According to HSE06, Zr3Si3N8 [R-3m] has a calculated smallest direct gap of 2.670 eV.
At the PBEsol level, ordered Sc0.25In0.25Al0.5N [#166] (-3.6% (0001) biaxial strain, out-of-plane dimension fixed) shows a strain energy Es of 51.82 meV per atom and a mean in-plane normal stress in the tension-positive convention of -24.40 GPa.
At the TASK level, AuIr3 [#166] (biaxial ε∥ = -1%, (0001) plane) shows a density of states within about 0.2 eV of the Fermi energy of 0.835 states/eV per atom and a Fermi-surface average of vF of 5.768 10⁵ m/s.
According to HSE06, Cu2BeSiSe4 [#121] has a calculated band gap of 1.78 eV.
According to TASK, CaLiRbSe2 [#119] has a calculated band gap of 4.71 eV.
According to HSE06, ZnLiRbS2 [#15] has a calculated band gap of 3.82 eV.
According to PBEsol, SnHfZn2O6 [#14] (remark: doubtful: the cell and its end members may not have kept one structure) has an enthalpy of mixing ΔH_mix from the Pnma end members ZnHfO3 and ZnSnO3 of 0.415 meV per atom.
According to PBEsol, Pt2CaB2C [#139] has a bulk elastic modulus of 195 GPa.
According to r2SCAN, CaYS2 [P4/mmm] has an electron-phonon resistivity at 300 K of 18.2 μΩ cm.
At the r2SCAN level, ZrPt4Sn [F-43m] shows a volume per atom of 17.6 Å^3/atom.
According to r2SCAN, PtIrGe4 [#123] has a calculated density of 10.67 g/cm³, an average distance from each atom to its closest neighbor of 2.567 Å, an a of 4.226 Å, a length of lattice vector c of 5.909 Å and an average of the 8 shortest interatomic distances from the Pt site of 2.596 Å.
At the r2SCAN level, Ta2WRu2 [I4mm] shows a calculated density of 15.65 g/cm³, an average distance from each atom to its closest neighbor of 2.712 Å, an a of 3.183 Å, a length of lattice vector c of 15.67 Å and an average of the 8 shortest interatomic distances from the Ru site of 2.748 Å.